HSE06 predicts that monoclinic Li3Fe2(AsO4)3 (No. 14) has a magnitude of the largest Fe magnetic moment within atomic spheres of 4.07 μ_B and a magnitude of the largest O magnetic moment within atomic spheres of 0.10 μ_B.